Simulation summary

Cs2KMoBr4Cl2 (I4/mmm)
functional: MACE-MPA-0+D3(BJ) (machine-learned potential)
heat of formation: -1.65 eV/atom

CdMgTe<sub>2</sub> (I-42d)
functional: r2SCAN+D3(BJ)+SOC
heat of formation: -0.77 eV/atom